Compound & Case & Functional & Remark & C_Q(⁶⁷Zn) [MHz] & Asymmetry η_Q of the quadrupole coupling tensor \\
\hline
amorphous In-Ga-Zn-O (In:Ga:Zn = 3:1:2) & Zn atom (bonded to 5 O at 1.92 to 2.21 Å), defect-free, quenched sample 1 & DFT (r2SCAN) & such values missed their lab check; a learned potential made the glass & 26.3 & 0.69 \\